Simulation summary

Crystal & Case & Method & Remark & Defect level (-1/-2) above E$_V$ of a-Si$_3$N$_4$ [eV] \\
\hline
N interstitial near the SiO$_2$/Si$_3$N$_4$ interface & 1.2 Å into the amorphous SiO2 from interface 1, bonded to 1 N at charge +3, bonded to 3 Si at charge -3 & TASK & one site in one model; a metastable level in HSE06; includes a wider rearrangement of the stack; the defect moves or rebonds away from this site; its depth differs with its charge; the same calculation in HSE06 missed its lab check & 3.12 \\